PBE+SOC predicts that wurtzite SiGe has a ΔE relative to Imm2 of 19.92 meV/atom.
revTPSS gives wurtzite silicon carbide (initial structure: wurtzite) (remark: doubtful: it includes the strain energy of another functional's geometry) a ΔE relative to Imm2 of -371.8 meV/atom.